Calculated properties

Ag₂ZnSiSe₂S₂ (C2, no. 5)
functional: optB86b-vdW
formation energy from the elements: -0.45 eV atom⁻¹

GeSi₆C (P-42m, no. 111), same cell size and shape as SnSi₆C
functional: r2SCAN
density of states within about 0.2 eV of the Fermi energy: 0.041 states/eV per atom